We ran mBEEF on Cs₂SrSnGeS₄ (space group Cm) and found that its electron band mass is 0.54 m0.